Calculated properties

bare θ-TaN(0001), ending in Ta, surface Ta atom (bonded to 3 N, and to F and Mo of the adsorbate; 0.1 Å above the adsorbate-free surface's top heavy atom) beside reacted MoF6 (split into F4Mo (on Ta) and 2 × F (on Ta)), coverage 1.12 × 10¹⁴ cm⁻²
functional: PBEsol ΔSCF on r²SCAN+rVV10 geometries
remark: its lab check passed, but had no case like this; the surface is metastable, as it has a lower form; other products may be lower
Ta 4f7/2 binding energy shift relative to the substrate peak: -0.45 eV